{"compound": "Ca₆P₂NBr₃", "space_group": "C2/m, No. 12", "method": "r2SCAN+rVV10", "density of states effective mass for electrons [m_0]": 1.3, "conduction band effective density of states Nc at 300 K [cm^-3]": 3.8e+19, "energy separation between the two lowest conduction bands [eV]": 0.40, "effective mass of holes [m_0]": 3.8, "effective hole mass for density of states calculations [m_0]": 7.8, "effective density of states for holes at T = 300 K [cm^-3]": 5.4e+20}
{"compound": "C₂₄H₃₀Fe₄O₁₄", "space_group": "P1̄, No. 2", "method": "r2SCAN+rVV10", "density of states effective mass for electrons [m_0]": 7.8, "conduction band effective density of states Nc at 300 K [cm^-3]": 5.4e+20, "ΔE to next CB (same spin) [eV]": 0.21, "effective mass of holes [m_0]": 29, "effective hole mass for density of states calculations [m_0]": 11, "effective density of states for holes at T = 300 K [cm^-3]": 9.3e+20}
{"compound": "Cu₄GeS₄", "space_group": "P2₁/c, No. 14", "method": "r2SCAN", "density of states effective mass for electrons [m_0]": 0.17, "conduction band effective density of states Nc at 300 K [cm^-3]": 1.8e+18, "energy separation between the two lowest conduction bands [eV]": 0.58, "effective mass of holes [m_0]": 0.99, "effective hole mass for density of states calculations [m_0]": 1.2, "effective density of states for holes at T = 300 K [cm^-3]": 3.2e+19}
{"compound": "C₁₂H₃₄Gd₂N₂O₂₆P₄", "space_group": "P1̄, No. 2", "method": "r2SCAN+rVV10", "density of states effective mass for electrons [m_0]": 18, "conduction band effective density of states Nc at 300 K [cm^-3]": 1.9e+21, "ΔE to next CB (same spin) [eV]": 0.07, "energy separation to the opposite-spin conduction band minimum [eV]": 0.00, "effective hole mass for density of states calculations [m_0]": 14, "effective density of states for holes at T = 300 K [cm^-3]": 1.3e+21}
{"compound": "Y₂MgNiO₆", "space_group": "P2₁/c, No. 14", "method": "r2SCAN+U", "density of states effective mass for electrons [m_0]": 5.2, "conduction band effective density of states Nc at 300 K [cm^-3]": 2.9e+20, "energy separation between the two lowest conduction bands [eV]": 0.00, "effective mass of holes [m_0]": 3.1, "effective hole mass for density of states calculations [m_0]": 5.4, "effective density of states for holes at T = 300 K [cm^-3]": 3.1e+20}
{"compound": "Ta₃TeI₃Br₄", "space_group": "P3m1, No. 156", "method": "r2SCAN+rVV10", "density of states effective mass for electrons [m_0]": 4.9, "conduction band effective density of states Nc at 300 K [cm^-3]": 2.7e+20, "energy separation between the two lowest conduction bands [eV]": 0.96, "effective mass of holes [m_0]": 7.8, "effective hole mass for density of states calculations [m_0]": 14, "effective density of states for holes at T = 300 K [cm^-3]": 1.4e+21}
{"compound": "KNaZnCl4", "space_group": "P21/m", "method": "r2SCAN+rVV10", "density of states effective mass for electrons [m_0]": 0.44, "conduction band effective density of states Nc at 300 K [cm^-3]": 7.4e+18, "energy separation between the two lowest conduction bands [eV]": 1.34, "effective mass of holes [m_0]": 1.8, "effective hole mass for density of states calculations [m_0]": 3.7, "effective density of states for holes at T = 300 K [cm^-3]": 1.7e+20}
{"compound": "C11H15ClN4O", "space_group": "P-1", "method": "r2SCAN+rVV10", "density of states effective mass for electrons [m_0]": 13, "conduction band effective density of states Nc at 300 K [cm^-3]": 1.1e+21, "energy separation between the two lowest conduction bands [eV]": 0.00, "effective mass of holes [m_0]": 6.9, "effective hole mass for density of states calculations [m_0]": 6.2, "effective density of states for holes at T = 300 K [cm^-3]": 3.9e+20}
{"compound": "BiCoPaO₅", "space_group": "C2/c, No. 15", "method": "r2SCAN+U", "density of states effective mass for electrons [m_0]": 3.8, "conduction band effective density of states Nc at 300 K [cm^-3]": 1.9e+20, "ΔE to next CB (same spin) [eV]": 0.10, "effective mass of holes [m_0]": 15, "effective hole mass for density of states calculations [m_0]": 11, "effective density of states for holes at T = 300 K [cm^-3]": 9e+20}
{"compound": "LiTlGa2Cl8", "space_group": "R-3", "method": "r2SCAN+rVV10", "density of states effective mass for electrons [m_0]": 1.9, "conduction band effective density of states Nc at 300 K [cm^-3]": 6.8e+19, "energy separation between the two lowest conduction bands [eV]": 0.22, "effective mass of holes [m_0]": 7.4, "effective hole mass for density of states calculations [m_0]": 15, "effective density of states for holes at T = 300 K [cm^-3]": 1.5e+21}
{"compound": "Tl₃Tm₃US₈", "space_group": "R3̄m, No. 166", "method": "r2SCAN+rVV10", "density of states effective mass for electrons [m_0]": 5.5, "conduction band effective density of states Nc at 300 K [cm^-3]": 3.3e+20, "ΔE to next CB (same spin) [eV]": 0.26, "effective mass of holes [m_0]": 6.2, "effective hole mass for density of states calculations [m_0]": 4.8, "effective density of states for holes at T = 300 K [cm^-3]": 2.6e+20}
{"compound": "Bi₃O₃(PO₄)", "space_group": "C2/m, No. 12", "method": "r2SCAN", "density of states effective mass for electrons [m_0]": 0.62, "conduction band effective density of states Nc at 300 K [cm^-3]": 1.2e+19, "energy separation between the two lowest conduction bands [eV]": 0.67, "effective mass of holes [m_0]": 4.2, "effective hole mass for density of states calculations [m_0]": 4.8, "effective density of states for holes at T = 300 K [cm^-3]": 2.6e+20}
{"compound": "MgMnGaO₄", "space_group": "P4₁22, No. 91", "method": "r2SCAN+U", "density of states effective mass for electrons [m_0]": 7.7, "conduction band effective density of states Nc at 300 K [cm^-3]": 5.3e+20, "ΔE to next CB (same spin) [eV]": 0.00, "effective mass of holes [m_0]": 47, "effective hole mass for density of states calculations [m_0]": 34, "effective density of states for holes at T = 300 K [cm^-3]": 5e+21}
{"compound": "KGaAsH", "space_group": "P3m1, No. 156", "method": "r2SCAN", "density of states effective mass for electrons [m_0]": 0.14, "conduction band effective density of states Nc at 300 K [cm^-3]": 1.3e+18, "energy separation between the two lowest conduction bands [eV]": 2.55, "effective mass of holes [m_0]": 0.50, "effective hole mass for density of states calculations [m_0]": 1.8, "effective density of states for holes at T = 300 K [cm^-3]": 6e+19}
{"compound": "Na₅AgS₃", "space_group": "C2/c, No. 15", "method": "r2SCAN", "density of states effective mass for electrons [m_0]": 0.27, "conduction band effective density of states Nc at 300 K [cm^-3]": 3.6e+18, "energy separation between the two lowest conduction bands [eV]": 1.62, "effective mass of holes [m_0]": 1.9, "effective hole mass for density of states calculations [m_0]": 4.8, "effective density of states for holes at T = 300 K [cm^-3]": 2.6e+20}
{"compound": "NaEuP3O9", "space_group": "P-1", "method": "r2SCAN", "density of states effective mass for electrons [m_0]": 0.32, "conduction band effective density of states Nc at 300 K [cm^-3]": 4.6e+18, "ΔE to next CB (same spin) [eV]": 1.51, "energy separation to the opposite-spin conduction band minimum [eV]": 0.12, "effective hole mass for density of states calculations [m_0]": 42, "effective density of states for holes at T = 300 K [cm^-3]": 6.8e+21}
{"compound": "CsHoSnCl₆", "space_group": "P312, No. 149", "method": "r2SCAN+rVV10", "density of states effective mass for electrons [m_0]": 3.3, "conduction band effective density of states Nc at 300 K [cm^-3]": 1.5e+20, "energy separation between the two lowest conduction bands [eV]": 0.09, "effective mass of holes [m_0]": 9.4, "effective hole mass for density of states calculations [m_0]": 10, "effective density of states for holes at T = 300 K [cm^-3]": 8.1e+20}
{"compound": "Ag2TeSeS2", "space_group": "Cmc21", "method": "r2SCAN+rVV10", "density of states effective mass for electrons [m_0]": 2.1, "conduction band effective density of states Nc at 300 K [cm^-3]": 7.4e+19, "energy separation between the two lowest conduction bands [eV]": 0.00, "effective mass of holes [m_0]": 1.1, "effective hole mass for density of states calculations [m_0]": 1.8, "effective density of states for holes at T = 300 K [cm^-3]": 6.1e+19}
{"compound": "RbBiCr4O14", "space_group": "P21/c", "method": "r2SCAN", "density of states effective mass for electrons [m_0]": 9.7, "conduction band effective density of states Nc at 300 K [cm^-3]": 7.6e+20, "energy separation between the two lowest conduction bands [eV]": 0.00, "effective mass of holes [m_0]": 12, "effective hole mass for density of states calculations [m_0]": 9.4, "effective density of states for holes at T = 300 K [cm^-3]": 7.3e+20}
{"compound": "AgTeO₄", "space_group": "P1̄, No. 2", "method": "r2SCAN", "density of states effective mass for electrons [m_0]": 6.3, "conduction band effective density of states Nc at 300 K [cm^-3]": 3.9e+20, "ΔE to next CB (same spin) [eV]": 1.27, "effective mass of holes [m_0]": 2.1, "effective hole mass for density of states calculations [m_0]": 3.7, "effective density of states for holes at T = 300 K [cm^-3]": 1.8e+20}
{"compound": "NaLiZnS2", "space_group": "P3m1", "method": "r2SCAN", "density of states effective mass for electrons [m_0]": 0.25, "conduction band effective density of states Nc at 300 K [cm^-3]": 3.1e+18, "energy separation between the two lowest conduction bands [eV]": 3.00, "effective mass of holes [m_0]": 1.7, "effective hole mass for density of states calculations [m_0]": 3.2, "effective density of states for holes at T = 300 K [cm^-3]": 1.5e+20}
{"compound": "CsK2TaPo4", "space_group": "I-42m", "method": "r2SCAN+rVV10", "density of states effective mass for electrons [m_0]": 0.85, "conduction band effective density of states Nc at 300 K [cm^-3]": 2e+19, "energy separation between the two lowest conduction bands [eV]": 0.04, "effective mass of holes [m_0]": 0.69, "effective hole mass for density of states calculations [m_0]": 0.63, "effective density of states for holes at T = 300 K [cm^-3]": 1.3e+19}
{"compound": "InAlCr₂O₆", "space_group": "R3, No. 146", "method": "r2SCAN+U", "density of states effective mass for electrons [m_0]": 3.8, "conduction band effective density of states Nc at 300 K [cm^-3]": 1.8e+20, "ΔE to next CB (same spin) [eV]": 0.24, "energy separation to the opposite-spin conduction band minimum [eV]": 0.72, "effective mass of holes [m_0]": 8.8, "effective hole mass for density of states calculations [m_0]": 15}
{"compound": "CsRbPuO₃", "space_group": "C2/c, No. 15", "method": "r2SCAN", "density of states effective mass for electrons [m_0]": 8.2, "conduction band effective density of states Nc at 300 K [cm^-3]": 5.9e+20, "ΔE to next CB (same spin) [eV]": 0.14, "energy separation to the opposite-spin conduction band minimum [eV]": 0.46, "effective mass of holes [m_0]": 20, "effective hole mass for density of states calculations [m_0]": 12}
{"compound": "NaLiPbF₆", "space_group": "P3̄1c, No. 163", "method": "r2SCAN", "density of states effective mass for electrons [m_0]": 1.0, "conduction band effective density of states Nc at 300 K [cm^-3]": 2.7e+19, "energy separation between the two lowest conduction bands [eV]": 0.39, "effective mass of holes [m_0]": 21, "effective hole mass for density of states calculations [m_0]": 31, "effective density of states for holes at T = 300 K [cm^-3]": 4.3e+21}
{"compound": "Rb₂SrCeTe₄", "space_group": "P2/m, No. 10", "method": "r2SCAN+rVV10", "density of states effective mass for electrons [m_0]": 25, "conduction band effective density of states Nc at 300 K [cm^-3]": 3.2e+21, "energy separation between the two lowest conduction bands [eV]": 0.01, "effective mass of holes [m_0]": 1.1, "effective hole mass for density of states calculations [m_0]": 1.9, "effective density of states for holes at T = 300 K [cm^-3]": 6.7e+19}
{"compound": "C₁₅H₁₆N₅O₃", "space_group": "P1̄, No. 2", "method": "r2SCAN+rVV10", "density of states effective mass for electrons [m_0]": 14, "conduction band effective density of states Nc at 300 K [cm^-3]": 1.3e+21, "ΔE to next CB (same spin) [eV]": 0.74, "effective mass of holes [m_0]": 49, "effective hole mass for density of states calculations [m_0]": 13, "effective density of states for holes at T = 300 K [cm^-3]": 1.2e+21}
{"compound": "CaAgF₆", "space_group": "P1̄, No. 2", "method": "r2SCAN", "density of states effective mass for electrons [m_0]": 13, "conduction band effective density of states Nc at 300 K [cm^-3]": 1.2e+21, "ΔE to next CB (same spin) [eV]": 0.00, "effective mass of holes [m_0]": 1.7, "effective hole mass for density of states calculations [m_0]": 6.9, "effective density of states for holes at T = 300 K [cm^-3]": 4.5e+20}
{"compound": "Er(ClO₄)₃", "space_group": "P6₃/m, No. 176", "method": "r2SCAN", "density of states effective mass for electrons [m_0]": 2.1, "conduction band effective density of states Nc at 300 K [cm^-3]": 7.7e+19, "energy separation between the two lowest conduction bands [eV]": 0.00, "effective mass of holes [m_0]": 8.1, "effective hole mass for density of states calculations [m_0]": 9.5, "effective density of states for holes at T = 300 K [cm^-3]": 7.4e+20}
{"compound": "C₅H₆BrClN₄", "space_group": "C2/c, No. 15", "method": "r2SCAN+rVV10", "density of states effective mass for electrons [m_0]": 12, "conduction band effective density of states Nc at 300 K [cm^-3]": 1.1e+21, "energy separation between the two lowest conduction bands [eV]": 0.00, "effective mass of holes [m_0]": 26, "effective hole mass for density of states calculations [m_0]": 17, "effective density of states for holes at T = 300 K [cm^-3]": 1.8e+21}
{"compound": "Ag₃Zr₂F₁₄", "space_group": "P1̄, No. 2", "method": "r2SCAN", "density of states effective mass for electrons [m_0]": 6.9, "conduction band effective density of states Nc at 300 K [cm^-3]": 4.6e+20, "ΔE to next CB (same spin) [eV]": 0.05, "effective mass of holes [m_0]": 3.3, "effective hole mass for density of states calculations [m_0]": 6.1, "effective density of states for holes at T = 300 K [cm^-3]": 3.8e+20}
{"compound": "GaAl₃P₄", "space_group": "P4̄3m, No. 215", "method": "r2SCAN", "density of states effective mass for electrons [m_0]": 1.3, "conduction band effective density of states Nc at 300 K [cm^-3]": 3.7e+19, "energy separation between the two lowest conduction bands [eV]": 0.00, "effective mass of holes [m_0]": 0.56, "effective hole mass for density of states calculations [m_0]": 2.2, "effective density of states for holes at T = 300 K [cm^-3]": 8.2e+19}